Computed values

[PBEsol+SOC] Co2Ni3 (C2/m): net spin moment = 1.04 μB/atom
[MGGAC] MnPdNiGa (I-4m2), (100) surface, 7.6 Å film: net spin moment = 1.22 μB/atom
[DFT-LDA] IrMnCrSi (F-43m) (remark: doubtful): net spin moment = 0.50 μB/atom
[r2SCAN meta-GGA] AlFe3Ge (R-3m), (10-11) slab, slab thickness = 16.8 Å: net spin moment = 1.40 μB/atom
[HSE06 hybrid DFT] La2NiTiO6 (R-3) (remark: not the ground state): net spin moment = 0.20 μB/atom
[r2SCAN meta-GGA] Ti3WO8 (Immm), (010) slab, slab thickness = 9.8 Å: net spin moment = 0.16 μB/atom
[DFT (PBEsol)] La2ZnVO6 (R-3): net spin moment = 0.10 μB/atom
[mBEEF] ULi2N2 (P-3m1), (11-20) slab, slab thickness = 6.9 Å: net spin moment = 0.40 μB/atom
[HSE06 hybrid DFT] Au2Ti (I4/mmm), (101) slab, slab thickness = 6.3 Å: net spin moment = 0.44 μB/atom
[BLYP] In2WMoO8 (P-1): net spin moment = 0.13 μB/atom
[r2SCAN meta-GGA] Ni2Pt, film with its surfaces parallel to the (001) planes, thickness of about 11 Å, with substitution of the outermost Ni by Cu (remark: doubtful): net spin moment = 0.54 μB/atom
[DFT (PBEsol)] ScTi2Fe3 (P4/mmm), (110) surface, 12.5 Å film: net spin moment = 0.23 μB/atom
[HSE06 hybrid DFT] VNa3Br6 (C2), (100) slab, slab thickness = 10.1 Å: net spin moment = 0.20 μB/atom
[BEEF-vdW] VRuTe3 (R-3): net spin moment = 0.33 μB/atom
[EV93] CeRh2Ge2 (I4/mmm) (remark: doubtful): net spin moment = 0.15 μB/atom
[HSE06 hybrid DFT] CrLiRb2I6 (P-3m1), (10-10) slab, slab thickness = 6.8 Å: net spin moment = 0.30 μB/atom